DFT results

Crystal, System, Functional, Remark, Result
otherwise hydrogen-terminated Si(110) surface, "reaction Si2H6(g) → Si2H5* + H* (dissociative adsorption) at two bonded surface atoms (bare Si and bare Si), cell cross-section 1.25 nm² parallel to the surface", transition-state theory on RPBE//r2SCAN+rVV10, r2SCAN+rVV10 missed its lab check on barriers, log10 of the reaction rate per free site in s⁻¹ from the gas at 1 Torr and 400 °C -2.7; log10 of the reaction rate per free site in s⁻¹ from the gas at 1 Torr and 600 °C -1.7; log10 of the reaction rate per free site in s⁻¹ from the gas at 1 Torr and 800 °C -1.0; log10 of the reaction rate per free site in s⁻¹ from the gas at 1 Torr and 1000 °C -0.5
α-cristobalite SiO2(101) with 4.9 single silanols per nm², "etch step (*O)3Si(CH3) + HF(g) → (*O)3SiF + CH4(g) (HF replacing CH3), 1.63 nm² cell", transition-state theory on rev-vdW-DF2//r2SCAN+rVV10, r2SCAN+rVV10 missed its lab check on barriers, log10 of the reaction rate per free site in s⁻¹ from the gas phase at 1 Torr and 25 °C -22.5; log10 of the reaction rate per free site in s⁻¹ from the gas phase at 1 Torr and 250 °C -11.8; log10 of the reaction rate per free site in s⁻¹ from the gas phase at 1 Torr and 600 °C -6.1; log10(k/s⁻¹) for barrier crossing from the adsorbed state at 25 °C -21.0; log10(k/s⁻¹) for barrier crossing from the adsorbed state at 250 °C -6.6; log10(k/s⁻¹) for barrier crossing from the adsorbed state at 600 °C 1.1